Simulation summary

non-crystalline In–Ga–Zn oxide with [In]:[Ga]:[Zn] = 5:1:6, O atom (bonded to 2 Ga and 1 Zn at 1.81 to 1.95 Å), defect-free, melt-quenched sample 7 | HSE06 on r2SCAN geometries (remark: such values missed their lab check; a learned potential made the glass) | quadrupole coupling C_Q of ¹⁷O: 5.67 MHz
a-In-Zn-O (cation ratio In:Zn = 1:2), O atom (bonded to 2 In and 2 Zn; 2.92 Å from the defect) at an O vacancy holding one H (charge -1; as H on metal; the missing O was bonded to 3 Zn; nearest metals Zn at 1.7 Å, Zn at 1.7 Å, Zn at 2.8 Å, Zn at 3.1 Å and In at 3.1 Å) | LAK on r2SCAN geometries (remark: such values missed their lab check; a learned potential made the glass; it may ionize in a larger cell; metals trap two of the electrons, and in HSE06 such forms are almost never as stable as charge +1; includes a lasting rearrangement of the glass) | quadrupole coupling C_Q of ¹⁷O: -1.86 MHz
non-crystalline In–Ga–Zn oxide with [In]:[Ga]:[Zn] = 3:2:1, O atom (bonded to 2 In and 1 Ga at 1.83 to 2.14 Å), defect-free, melt-quenched sample 7 | r2SCAN meta-GGA (remark: such values missed their lab check; a learned potential made the glass) | quadrupole coupling C_Q of ¹⁷O: 5.34 MHz | field-gradient asymmetry η: 0.19
a-Ga-Zn-O (cation ratio Ga:Zn = 1:2), O atom (bonded to 2 Ga and 1 Zn; 2.65 Å from the defect) at interstitial H (charge -1; as a hydroxyl; nearest metals Zn at 2.5 Å, Ga at 2.5 Å, Zn at 2.6 Å, Ga at 2.7 Å and Zn at 2.8 Å) | HSE06 on r2SCAN geometries (remark: such values missed their lab check; a learned potential made the glass; it may ionize in a larger cell; metals trap two of the electrons, and in HSE06 such forms are almost never as stable as charge +1) | quadrupole coupling C_Q of ¹⁷O: 5.11 MHz
a-Ga-Zn-O (cation ratio Ga:Zn = 2:1), O atom (bonded to 3 Ga; 3.17 Å from the defect) at an O vacancy (charge 0; the missing O was bonded to 2 Ga and 1 Zn; nearest metals Ga at 1.5 Å, Ga at 1.7 Å, Zn at 2.6 Å, Zn at 3.2 Å and Ga at 3.6 Å) | HSE06 on r2SCAN geometries (remark: such values missed their lab check; a learned potential made the glass; the sign means little, as η is near 1) | quadrupole coupling C_Q of ¹⁷O: 5.62 MHz
a-In-Zn-O (cation ratio In:Zn = 5:1), O atom (bonded to 2 In and 1 Zn at 1.99 to 2.09 Å), defect-free, melt-quenched sample 3 | r2SCAN meta-GGA (remark: such values missed their lab check; a learned potential made the glass) | quadrupole coupling C_Q of ¹⁷O: 3.60 MHz | field-gradient asymmetry η: 0.58
a-Ga-Zn-O (cation ratio Ga:Zn = 1:1), O atom (bonded to 1 Ga and 2 Zn; 1.73 Å from the defect) at interstitial H (charge +1; as a hydroxyl; nearest metals Ga at 2.4 Å, Ga at 2.5 Å, Zn at 2.8 Å, Zn at 2.8 Å and Ga at 3.0 Å) | LAK on r2SCAN geometries (remark: such values missed their lab check; a learned potential made the glass) | quadrupole coupling C_Q of ¹⁷O: 2.41 MHz
non-crystalline In–Ga–Zn oxide with [In]:[Ga]:[Zn] = 5:1:3, O atom (bonded to 2 In and 2 Zn; 3.92 Å from the defect) at interstitial H (charge -1; as H on metal; nearest metals Zn at 1.7 Å, In at 1.9 Å, Zn at 2.6 Å, In at 3.2 Å and In at 3.3 Å) | LAK on r2SCAN geometries (remark: such values missed their lab check; a learned potential made the glass; usually not the lowest form at this charge; includes a lasting rearrangement of the glass) | quadrupole coupling C_Q of ¹⁷O: -2.09 MHz
amorphous Ga-Zn oxide (Ga:Zn = 1:5), O atom (neighbours Zn at 1.97 Å (which has 4 O), Zn at 2.00 Å (3 O), Zn at 2.06 Å (4 O), Zn at 2.16 Å (4 O); 1.76 Å from the defect) at an O vacancy holding one H (charge -1; as H on metal; the missing O was bonded to 1 Ga and 3 Zn; nearest metals Ga at 1.7 Å, Zn at 1.8 Å, Zn at 2.3 Å, Zn at 2.6 Å and Zn at 3.1 Å) | LAK on r2SCAN geometries (remark: such values missed their lab check; a learned potential made the glass; it may ionize in a larger cell; metals trap two of the electrons, and in HSE06 such forms are almost never as stable as charge +1; the sign means little, as η is near 1) | quadrupole coupling C_Q of ¹⁷O: 1.43 MHz | field-gradient asymmetry η: 0.94
a-In-Ga-O (cation ratio In:Ga = 1:2), O atom (bonded to 1 In and 3 Ga; 3.97 Å from the defect) at interstitial H (charge -1; as a hydroxyl; nearest metals Ga at 2.5 Å, Ga at 2.5 Å, Ga at 2.5 Å, Ga at 2.6 Å and In at 2.8 Å) | HSE06 on r2SCAN geometries (remark: such values missed their lab check; a learned potential made the glass; metals trap two of the electrons, and in HSE06 such forms are almost never as stable as charge +1; includes a lasting rearrangement of the glass; the sign means little, as η is near 1) | quadrupole coupling C_Q of ¹⁷O: 2.27 MHz
a-In-Zn-O (cation ratio In:Zn = 1:1), O atom (bonded to 3 In; to 3 In and 1 Zn without the defect; 2.98 Å from the defect) at an O vacancy with one H 2.2 Å away (charge -1; as H on metal; the missing O was bonded to 2 In and 1 Zn; the metals nearest to the vacant site are In at 1.6 Å, In at 1.8 Å, Zn at 2.3 Å, In at 3.2 Å and In at 3.3 Å) | r2SCAN meta-GGA (remark: such values missed their lab check; a learned potential made the glass; the structure isn't a minimum in HSE06; it may ionize in a larger cell; metals trap two of the electrons, and in HSE06 such forms are almost never as stable as charge +1) | quadrupole coupling C_Q of ¹⁷O: 4.65 MHz | field-gradient asymmetry η: 0.43
amorphous Ga2O3, O atom (bonded to 3 Ga; 1.86 Å from the defect) at interstitial H (charge -1; as a hydroxyl; nearest metals Ga at 2.5 Å, Ga at 2.5 Å, Ga at 2.7 Å, Ga at 2.9 Å and Ga at 3.1 Å) | HSE06 on r2SCAN geometries (remark: such values missed their lab check; a learned potential made the glass; metals trap two of the electrons; the sign means little, as η is near 1) | quadrupole coupling C_Q of ¹⁷O: 2.39 MHz
non-crystalline In–Ga–Zn oxide with [In]:[Ga]:[Zn] = 1:3:6, O atom (bonded to 2 Ga and 2 Zn; 3.70 Å from the defect) at an O vacancy (charge +2; the missing O was bonded to 1 Ga and 3 Zn; nearest metals Zn at 2.0 Å, Zn at 2.5 Å, Zn at 2.8 Å, Zn at 2.8 Å and Ga at 3.0 Å) | r2SCAN meta-GGA (remark: such values missed their lab check; a learned potential made the glass; includes a lasting rearrangement of the glass) | quadrupole coupling C_Q of ¹⁷O: 1.06 MHz | field-gradient asymmetry η: 0.79
a-In-Ga-O (cation ratio In:Ga = 2:1), O atom (bonded to 1 In and 2 Ga at 1.86 to 2.17 Å), defect-free, melt-quenched sample 8 | HSE06 on r2SCAN geometries (remark: such values missed their lab check; a learned potential made the glass; the sign means little, as η is near 1) | quadrupole coupling C_Q of ¹⁷O: -5.04 MHz
amorphous In-Ga-Zn oxide (In:Ga:Zn = 2:1:3), O atom (bonded to 1 In and 2 Ga at 1.86 to 2.19 Å), defect-free, quenched sample 5 | r2SCAN meta-GGA (remark: such values missed their lab check; a learned potential made the glass) | quadrupole coupling C_Q of ¹⁷O: 5.04 MHz | field-gradient asymmetry η: 0.41
non-crystalline In–Ga–Zn oxide with [In]:[Ga]:[Zn] = 2:3:1, O atom (bonded to 2 In and 1 Zn; 2.89 Å from the defect) at interstitial H (charge -1; as a hydroxyl; nearest metals Ga at 2.3 Å, In at 2.7 Å, In at 2.8 Å, In at 3.1 Å and Ga at 3.2 Å) | HSE06 on r2SCAN geometries (remark: such values missed their lab check; a learned potential made the glass; it may ionize in a larger cell; metals trap two of the electrons, and in HSE06 such forms are almost never as stable as charge +1) | quadrupole coupling C_Q of ¹⁷O: 3.67 MHz
a-In-Ga-O (cation ratio In:Ga = 1:1), O atom (bonded to 2 In and 1 Ga; 2.54 Å from the defect) at an O vacancy with one H 3.2 Å away (charge -1; as H on metal; the missing O was bonded to 1 In and 2 Ga; the metals nearest to the vacant site are In at 1.7 Å, Ga at 1.7 Å, Ga at 2.2 Å, Ga at 2.6 Å and Ga at 3.5 Å) | r2SCAN meta-GGA (remark: such values missed their lab check; a learned potential made the glass; metals trap two of the electrons, and in HSE06 such forms are almost never as stable as charge +1; includes a lasting rearrangement of the glass) | quadrupole coupling C_Q of ¹⁷O: 6.08 MHz | field-gradient asymmetry η: 0.41
In2O3 in the amorphous phase, O atom (bonded to 4 In; 3.90 Å from the defect) at interstitial H (charge +1; as a hydroxyl; nearest metals In at 2.6 Å, In at 2.6 Å, In at 2.6 Å, In at 2.7 Å and In at 2.8 Å) | r2SCAN meta-GGA (remark: such values missed their lab check; a learned potential made the glass) | quadrupole coupling C_Q of ¹⁷O: -2.00 MHz | field-gradient asymmetry η: 0.75
non-crystalline In–Ga–Zn oxide with [In]:[Ga]:[Zn] = 3:1:1, O atom (bonded to 3 In and 1 Ga; 3.21 Å from the defect) at an O vacancy (charge 0; the missing O was bonded to 4 In; nearest metals In at 1.8 Å, In at 2.1 Å, In at 2.4 Å, In at 2.6 Å and In at 3.8 Å) | r2SCAN meta-GGA (remark: such values missed their lab check; a learned potential made the glass; the sign means little, as η is near 1) | quadrupole coupling C_Q of ¹⁷O: -1.66 MHz | field-gradient asymmetry η: 0.99
amorphous In-Zn oxide (In:Zn = 2:1), O atom (bonded to 3 In and 1 Zn; to 3 In without the defect; 3.94 Å from the defect) at interstitial H (charge -1; as H on metal; nearest metals In at 1.9 Å, In at 1.9 Å, In at 2.5 Å, In at 3.1 Å and In at 3.4 Å) | r2SCAN meta-GGA (remark: such values missed their lab check; a learned potential made the glass; the structure isn't a minimum in HSE06; usually not the lowest form at this charge; includes a lasting rearrangement of the glass) | quadrupole coupling C_Q of ¹⁷O: 4.24 MHz | field-gradient asymmetry η: 0.62
amorphous In-Ga-Zn oxide (In:Ga:Zn = 1:2:1), O atom (bonded to 2 Ga and 1 Zn; to 2 Ga and 2 Zn without the defect; 1.51 Å from the defect) at interstitial H (charge -1; as a hydroxyl; nearest metals Ga at 2.2 Å, Zn at 2.4 Å, Zn at 2.5 Å, Ga at 2.5 Å and Zn at 2.6 Å) | LAK on r2SCAN geometries (remark: such values missed their lab check; a learned potential made the glass; metals trap two of the electrons, and in HSE06 such forms are almost never as stable as charge +1; includes a lasting rearrangement of the glass) | quadrupole coupling C_Q of ¹⁷O: -4.28 MHz
a-In-Zn-O (cation ratio In:Zn = 1:3), O atom (bonded to 4 Zn; 3.59 Å from the defect) at interstitial H (charge -1; as a hydroxyl; nearest metals Zn at 2.5 Å, Zn at 2.6 Å, Zn at 2.7 Å, Zn at 2.7 Å and In at 2.9 Å) | HSE06 on r2SCAN geometries (remark: such values missed their lab check; a learned potential made the glass; it may ionize in a larger cell; metals trap two of the electrons, and in HSE06 such forms are almost never as stable as charge +1; includes a lasting rearrangement of the glass) | quadrupole coupling C_Q of ¹⁷O: 2.88 MHz
InGaZnO4 in the amorphous phase, O atom (bonded to 1 In, 1 Ga and 1 Zn; 3.99 Å from the defect) at an O vacancy with one H 4.1 Å away (charge -1; as H on metal; the missing O was bonded to 2 Ga and 1 Zn; the metals nearest to the vacant site are In at 2.0 Å, In at 2.1 Å, In at 2.4 Å, Ga at 2.8 Å and Ga at 3.5 Å) | r2SCAN meta-GGA (remark: such values missed their lab check; a learned potential made the glass; it may ionize in a larger cell; metals trap two of the electrons, and in HSE06 such forms are almost never as stable as charge +1) | quadrupole coupling C_Q of ¹⁷O: 4.80 MHz | field-gradient asymmetry η: 0.43
amorphous In-Ga-Zn oxide (In:Ga:Zn = 1:1:4), O atom (neighbours Ga at 1.92 Å (which has 4 O), Zn at 1.96 Å (4 O), Zn at 2.03 Å (3 O), Zn at 2.15 Å (5 O); 2.89 Å from the defect) at an O vacancy (charge 0; the missing O was bonded to 1 Ga and 2 Zn; nearest metals Ga at 1.5 Å, Zn at 1.7 Å, Zn at 2.2 Å, Zn at 3.1 Å and Zn at 3.2 Å) | r2SCAN meta-GGA (remark: such values missed their lab check; a learned potential made the glass) | quadrupole coupling C_Q of ¹⁷O: 2.72 MHz | field-gradient asymmetry η: 0.48